Q: What does B2GP-PLYP-D3(BJ)//ωB97X-D3(BJ) give for gaseous InCl2(OSiH3) (name: dichloro(siloxo)indium) (remark: not checked against measurements; the ion is at best metastable)?
A: The adiabatic ionization energy is 9.98 eV.

Q: What does r2SCAN+rVV10 give for tetragonal P42/nmc HfO2 with Nb substituting 3.12% of the cation sites and N substituting 1.56% of the anion sites (σ = 0, single SQS configuration, Hf31NbO63N)?
A: The mean Bader charge of Nb is 2.73 e, the mean Bader charge of Hf is 2.74 e, the mean Bader charge of O is -1.37 e and the mean Bader charge of N is -1.57 e.

Q: What does ωB97M-V/C-PCM//B3LYP-D4 give for oxidation by aqueous H2O2 of the Si–H bond in SiGe modeled as a SiH(GeH3)2–H cluster (3 more waters included explicitly, 1 mol dm⁻³ etchant, oxidation proceeds stepwise) (remark: this method missed its lab check)?
A: The Gibbs energy barrier at 25 °C (largest rise from the reactants or any minimum reached first) is 146.8 kJ/mol and the log10 of the Eyring rate per bond in s⁻¹ (25 °C, 1 mol/L of etchant) is -12.9.

Q: What does r2SCAN meta-GGA give for an O atom (bonded to 4 In; to 3 In without the defect; 2.66 Å from the defect) at an O vacancy holding two H (charge +2; as one H on metal and a hydroxyl; the missing O was bonded to 3 In; nearest metals In at 1.8 Å, In at 2.2 Å, In at 2.3 Å, In at 3.7 Å and In at 3.7 Å) in amorphous In-Ga-O with In:Ga = 3:1 (remark: such values missed their lab check; a learned potential made the glass)?
A: The quadrupole coupling C_Q of ¹⁷O is 1.21 MHz and the field-gradient asymmetry η is 0.81.

Task: estimate the r2SCAN meta-GGA result for a single H atom trapped in an O vacancy in amorphous InGaZnO4, cooled at 3 K/ps (EF at the CBM, chemical potentials referenced to ½O2 and ½H2) (remark: a learned potential made the glass; not checked against measurements).
Answer: standard deviation over sites of the formation energy (charge +1) 0.42 eV

Q: What does r2SCAN on r2SCAN+rVV10 geometries give for a surface N atom (bonded to 2 H, and to C of the adsorbate; donating an H bond to N; 0.5 Å below the adsorbate-free surface's top heavy atom) beside reacted Mo(CO)6 (turned into C6H2MoNO6 (with NH2 from the slab, on Si)) on NH2/NH-terminated a-Si3N4 (4.3 NH2 nm⁻², 4.3 NH nm⁻²) (surface coverage 0.86 nm⁻²) (remark: one small patch, and a learned potential made the glass; the surface is metastable, as it has a lower form; other products may be lower)?
A: The Bader charge of N (ground state) is -1.38 e and the Bader charge of N (with the core hole, counting its charge) is -1.32 e.

Task: estimate the HSE06 ΔSCF result for a Si atom (bonded to 1 O at 1.64 Å and 3 Si at 2.32 to 2.35 Å; 3.0 Å from the defect's centre; 2.4 Å into the Si from the interface) at a regular Si-Si bond with added H (charge 0; spin moment 1 μB; 0.5 Å into the Si from the interface) in a stack of SiO2 on Si(001) (model 3) (remark: atoms' shifts narrowly missed their lab check; one small model of the interface; the mean of any spin-split line; the passivant doesn't stay bonded at the defect; the named bond stays whole, and another breaks; the frozen core made Si's shifts 12% too large in test molecules).
Answer: core-level Si 2p binding-energy shift (relative to the mean line inside the Si without the defect) 0.55 eV

Q: What does harmonic transition-state theory on rev-vdW-DF2 give for surface decomposition of CH3CH(O)CHN(CH2)CH2* to CH3CHCHN(CH2)CH2* + O* on the Si termination of NiSi2(111) (remark: this method missed its lab check on barriers; a lower minimum than the products' lies just after the saddle)?
A: The log10 of the backward rate constant in s⁻¹ (300 °C, per site at unit coverages) is 4.5.